- SnSi3 in No. 156, neutral Si vacancy (VSi) (site 6 of 6), 32 atoms per supercell: HSE06 density of states within about 0.4 eV of the Fermi energy 0.155 states/eV per atom
- CuAlSe2 in P42/m, (101) surface, 16.7 Å film: LDA (remark: doubtful: it includes the strain energy of another functional's geometry) surface energy γ 0.4 J m⁻²
- Sc2ZnAl3 in No. 166, substitutional Hf impurity at the Sc site (HfSc), 1 of 8 replaced: BEEF-vdW substitution energy E_sub 0.2 eV
- TiNbGaC in No. 187, substitutional Si impurity at the C site (SiC), 12.5% Si doping: r2SCAN lattice parameter along the a axis 3.133 Å, lattice constant c 13.55 Å, mean dopant–neighbour distance over the 6 closest atoms 2.332 Å, relative variation of the volume per atom 3.254 %